Computed values

* Au3InAl intermetallic (No. 11): DFT (PBEsol) calculated band gap 0.00 eV